We ran rev-vdW-DF2 on MgSn3O4 [P4mm, no. 99] (pressure: 1 GPa) and found that its volumetric strain is -4.466 %.